| Crystal | Space group | System | Method | Remark | Result |
|---|---|---|---|---|---|
| CrMn2Ni | P4/mmm | +1.5% uniaxial strain along [100], other dimensions held | optB88-vdW | doubtful | magnetic moment per atom 1.19 μ_B/atom |
| Mg3ZnSe4 | I-42m | - | r2SCAN | - | unit-cell parameter a 5.881 angstrom; unit cell dimension c 11.74 angstrom; volumetric mass density 3.714 g/cc; average distance from each atom to its closest neighbor 2.509 angstrom |
| WNi3In2 | P4/mmm, No. 123 | - | PBEsol | - | density of states within about 0.2 eV of the Fermi energy 0.688 states/eV per atom |
| Ta2ZrCN2 | P3m1, No. 156 | - | r2SCAN | without LO-TO splitting | highest optical phonon frequency at Γ 624 cm⁻¹ |